Computed values

## A15 Nb3Ge in Pm-3n
r²SCAN results
remark: the magnetic order is undecided
largest atom-resolved magnetic moment: 0.09 μ_B
magnetic polarization J: 0.08 T
modulus of the electron spin polarization P(EF): 8 %
min(E_non-FM) − EFM: 1 meV per magnetic atom

## Mg2CdTe3 in Cc
r2SCAN+rVV10 results
mean atomic volume: 33.8 Å³/atom